Computed values

A sheet of InGaSe2 (Cm) (2 layers) was studied in PBE+D3(BJ), where its mean distance to the nearest neighbour equals 2.515 Å, its height between the outermost atoms equals 13.29 Å and its mean spacing of the layers equals 8.165 Å. The (001) surface of rock-salt ScC (Fm-3m) (4.6 Å film) was studied in r²SCAN, where its mean distance to the nearest neighbour equals 2.305 Å, its distance between the film's outermost nuclei equals 2.325 Å and its shortest distance between two atoms equals 2.305 Å. Within PBE, AlGa₂In₂P₅ (112̄0) (R3m) (d_slab = 6.0 Å) is found to have a mean distance to the nearest neighbour of 2.416 Å, a distance between the film's outermost nuclei of 4.743 Å and a shortest distance between two atoms of 2.338 Å. A sheet of ReS₄W (Pm) (1L nanosheet) was studied in PBE+D3(BJ), where its mean distance to the nearest neighbour equals 2.393 Å, its height between the outermost atoms equals 3.307 Å, its lattice constant a equals 3.111 Å and its lattice constant b equals 5.488 Å. Within PBEsol, a (110) film of InP (indium monophosphide) (approximately 10 Å thick, with As on the outermost P sites) is found to have a mean distance to the nearest neighbour of 2.539 Å, a height between the outermost atoms of 9.050 Å and a distance from a replaced site to the nearest atom of the rest of the film of 2.583 Å. MnMo (010) (Cmmm) (d_slab = 10.6 Å) was studied in PBEsol (remark: doubtful), where its mean distance to the nearest neighbour equals 2.526 Å, its distance between the film's outermost nuclei equals 8.493 Å and its shortest distance between two atoms equals 2.493 Å. Within PBEsol, CLi (010) (Immm) (d_slab = 12.0 Å) is found to have a mean distance to the nearest neighbour of 1.721 Å, a distance between the film's outermost nuclei of 10.71 Å and a shortest distance between two atoms of 1.256 Å. The (110) surface of VW2Si6 (Immm) (8.8 Å film) was studied in PBEsol, where its mean distance to the nearest neighbour equals 2.526 Å, its distance between the film's outermost nuclei equals 7.702 Å and its shortest distance between two atoms equals 2.483 Å.